Computed values

When the (110) surface of Y5Ag (P4/mmm) (5.0 Å film) is calculated with MS-PBEl, the density of states N(E) averaged over approximately E<sub>F</sub> ± 0.2 eV is 1.998 states/eV per atom.
We ran r²SCAN+SOC on Mg4TiPt5 (P4/mmm) and found that its density of states N(E) averaged over approximately E<sub>F</sub> ± 0.2 eV is 0.440 states/eV per atom.
When the (100) surface plane of Ir<sub>8</sub>Co (I4/mmm) (12.1 Å film) is calculated with HSE06, the density of states N(E) averaged over approximately E<sub>F</sub> ± 0.2 eV is 0.787 states/eV per atom, the spin polarisation in the vicinity of the Fermi level is -0.79 % and the largest single-site spin moment (m<sub>max</sub>) is 2.333 μB.
We ran optB88-vdW on the (110) surface plane of Ti<sub>4</sub>TaAl<sub>5</sub> (P2/m) (7.7 Å film) and found that its density of states N(E) averaged over approximately E<sub>F</sub> ± 0.2 eV is 0.986 states/eV per atom.
We ran PBEsol on a (001) film of CmAs (about 12 Å thick, with Y for the outermost Cm) and found that its density of states N(E) averaged over approximately E<sub>F</sub> ± 0.2 eV is 0.115 states/eV per atom and its largest single-site spin moment (m<sub>max</sub>) is 6.651 μB.
When Ca<sub>4</sub>Sb<sub>2</sub>N (I4/mmm) is calculated with r²SCAN-L, the density of states N(E) averaged over approximately E<sub>F</sub> ± 0.2 eV is 0.487 states/eV per atom.
We ran r²SCAN on the (10-11) surface plane of La<sub>2</sub>Pd<sub>6</sub>Sn (P-3m1) (7.7 Å film) and found that its density of states N(E) averaged over approximately E<sub>F</sub> ± 0.2 eV is 0.430 states/eV per atom.
We ran r²SCAN on the (10-10) surface plane of TiIr<sub>3</sub> (P6<sub>3</sub>/mmc) (9.5 Å film) (remark: doubtful) and found that its density of states N(E) averaged over approximately E<sub>F</sub> ± 0.2 eV is 0.844 states/eV per atom.
When the (100) surface plane of LaFeIrSi<sub>2</sub> (I-4m2) (6.1 Å film) is calculated with r²SCAN, the density of states N(E) averaged over approximately E<sub>F</sub> ± 0.2 eV is 0.518 states/eV per atom, the spin polarisation in the vicinity of the Fermi level is 9.38 % and the largest single-site spin moment (m<sub>max</sub>) is 2.627 μB.
We ran r²SCAN on Cu2HoSi2 (I4/mmm) and found that its density of states N(E) averaged over approximately E<sub>F</sub> ± 0.2 eV is 0.534 states/eV per atom, its spin polarisation in the vicinity of the Fermi level is -57.79 % and its largest single-site spin moment (m<sub>max</sub>) is 3.850 μB. When it is measured, the ordered moment is 6.5 μB (for Ho, neutron diffraction).
When the (10-10) surface plane of W<sub>2</sub>Fe<sub>3</sub>Si (P6<sub>3</sub>/mmc) (8.1 Å film) is calculated with HSE06, the density of states N(E) averaged over approximately E<sub>F</sub> ± 0.2 eV is 0.322 states/eV per atom, the spin polarisation in the vicinity of the Fermi level is -9.82 % and the largest single-site spin moment (m<sub>max</sub>) is 3.255 μB.
When SrAu<sub>3</sub> (R-3m) is calculated with BLYP, the density of states N(E) averaged over approximately E<sub>F</sub> ± 0.2 eV is 0.302 states/eV per atom and the mean magnitude of the group velocity on the Fermi surface is 8.016 10⁵ m/s.
We ran PBEsol on In2GaAs2Sb (P-3m1) and found that its density of states N(E) averaged over approximately E<sub>F</sub> ± 0.2 eV is 0.467 states/eV per atom, its modulus of rigidity (Hill average) is 25.03 GPa, its polycrystalline Young's modulus (Hill) is 66.78 GPa, its second-order elastic constant C<sub>11</sub> is 96.90 GPa, its second-order elastic constant C<sub>12</sub> is 49.49 GPa and its second-order elastic constant C<sub>13</sub> is 54.51 GPa.
When Hf<sub>4</sub>RuZn<sub>3</sub> (P4/mmm) is calculated with SG4, the density of states N(E) averaged over approximately E<sub>F</sub> ± 0.2 eV is 0.385 states/eV per atom.
When the (100) surface plane of Y<sub>2</sub>Pd<sub>2</sub>Cu<sub>3</sub> (C2/m) (4.4 Å film) is calculated with r²SCAN, the density of states N(E) averaged over approximately E<sub>F</sub> ± 0.2 eV is 0.443 states/eV per atom.
We ran r²SCAN+D3(BJ) on the (001) surface of CaPd4P2 (P42/mnm) (9.2 Å film) and found that its density of states N(E) averaged over approximately E<sub>F</sub> ± 0.2 eV is 0.541 states/eV per atom.
When the (11-20) surface plane of VTlF<sub>2</sub> (R-3m) (8.2 Å film) is calculated with r²SCAN (remark: doubtful: the k-mesh, or the interpolation on it, may be too coarse), the density of states N(E) averaged over approximately E<sub>F</sub> ± 0.2 eV is 0.177 states/eV per atom.
We ran vdW-DF3-opt1 on the (100) surface plane of MgPt<sub>5</sub>Ag<sub>2</sub> (I4/mmm) (5.9 Å film) and found that its density of states N(E) averaged over approximately E<sub>F</sub> ± 0.2 eV is 0.955 states/eV per atom.
We ran vdW-DF-C09 on the (10-11) surface plane of SrLa<sub>2</sub> (P-3m1) (18.6 Å film) and found that its density of states N(E) averaged over approximately E<sub>F</sub> ± 0.2 eV is 1.489 states/eV per atom.
We ran r²SCAN-L on the (001) surface plane of ScMn<sub>4</sub>P<sub>2</sub> (P4<sub>2</sub>/mnm) (9.1 Å film) (remark: doubtful) and found that its density of states N(E) averaged over approximately E<sub>F</sub> ± 0.2 eV is 0.848 states/eV per atom.
When Pd<sub>3</sub>Cu<sub>2</sub> (P4/mmm) is calculated with optB88-vdW, the density of states N(E) averaged over approximately E<sub>F</sub> ± 0.2 eV is 0.934 states/eV per atom.
When the (111) surface plane of Hf<sub>3</sub>Si (Pm-3m) (9.7 Å film) is calculated with PBEsol, the density of states N(E) averaged over approximately E<sub>F</sub> ± 0.2 eV is 0.972 states/eV per atom.
We ran PBEsol+SOC on the (110) surface plane of MgCe (Pm-3m) (8.0 Å film) (remark: doubtful) and found that its density of states N(E) averaged over approximately E<sub>F</sub> ± 0.2 eV is 4.655 states/eV per atom.
We ran r²SCAN on a (110) film of La<sub>5</sub>CS<sub>4</sub> (about 13 Å thick ({210} on the underlying cubic axes)) and found that its density of states N(E) averaged over approximately E<sub>F</sub> ± 0.2 eV is 0.437 states/eV per atom.
We ran r²SCAN on the (110) surface plane of Ti<sub>3</sub>NbFe<sub>2</sub> (P4/mmm) (6.2 Å film) and found that its density of states N(E) averaged over approximately E<sub>F</sub> ± 0.2 eV is 0.769 states/eV per atom.
We ran HSE06 on the (110) surface plane of V<sub>4</sub>CrCo (P4/mmm) (8.2 Å film) and found that its density of states N(E) averaged over approximately E<sub>F</sub> ± 0.2 eV is 0.716 states/eV per atom.
We ran PBEsol on Cs3PtO4 (I4/mmm) and found that its density of states N(E) averaged over approximately E<sub>F</sub> ± 0.2 eV is 1.432 states/eV per atom, its modulus of rigidity (Hill average) is 15.89 GPa, its polycrystalline Young's modulus (Hill) is 41.22 GPa, its second-order elastic constant C<sub>11</sub> is 76.32 GPa, its second-order elastic constant C<sub>12</sub> is 37.42 GPa and its second-order elastic constant C<sub>13</sub> is 17.31 GPa.
When the (11-20) surface plane of ScZrN<sub>2</sub> (R-3m) (4.8 Å film) is calculated with HSE06, the density of states N(E) averaged over approximately E<sub>F</sub> ± 0.2 eV is 0.375 states/eV per atom.
When a (110) film of Fe<sub>5</sub>CoNi<sub>4</sub> (about 8 Å thick ({310} on the underlying tetragonal axes), with Mn for the outermost Fe) is calculated with r²SCAN, the density of states N(E) averaged over approximately E<sub>F</sub> ± 0.2 eV is 0.721 states/eV per atom, the spin polarisation in the vicinity of the Fermi level is -56.74 % and the largest single-site spin moment (m<sub>max</sub>) is 4.155 μB.
When the (10-10) surface of La3Pt2CuIn3 (P-62m) (6.7 Å film) is calculated with r²SCAN+SOC (remark: doubtful), the density of states N(E) averaged over approximately E<sub>F</sub> ± 0.2 eV is 0.606 states/eV per atom.
When the (110) surface plane of In<sub>3</sub>Se<sub>4</sub> (C2/m) (3.8 Å film) is calculated with SCAN+rVV10 (remark: doubtful: a missing or small moment may come from starting with too little spin, or none), the density of states N(E) averaged over approximately E<sub>F</sub> ± 0.2 eV is 0.796 states/eV per atom.
We ran r²SCAN+SOC on BaZrIr (P4/nmm) and found that its density of states N(E) averaged over approximately E<sub>F</sub> ± 0.2 eV is 0.904 states/eV per atom.